Computed values

crystal; symmetry; case; theory; remark; theoretical Eg (direct) [eV]
rhombohedral NaAlS2; R-3m; -; r2SCAN; -; 3.661
rhombohedral AlTe; R3m; at 2 gigapascals; MN15-L; -; 2.572
AgCaYF6; P3; -; HISS; -; 6.737
rhombohedral Sc3InGaN5; R3m; -; MS1; -; 2.197
rhombohedral YCd2AsO6; R3; -; HSE06; -; 3.547
monoclinic Ca2Sb2O7; C2/m; -; mBEEF; doubtful: the cell isn't fully relaxed; 3.256
orthorhombic Cd2Be2S3Se; Amm2; at 7.5 gigapascals; CAM-B3LYP; -; 5.524
rhombohedral ordered Ge0.75Si0.25; R3m; -; HSE06; -; 1.118